DFT results

[HSE06 hybrid DFT] Ba2CN2BrI in Cm, O substituting for N (site 1 of 2), 1 in 8 (remark: doubtful): total spin moment per cell = 0.500 μ_B, largest atomic spin magnetic moment = 0.015 μ_B
[r2SCAN+rVV10] SrHfO3 in Pnma, K substituting for Sr, 1 in 8: substitutional energy = 5.00 eV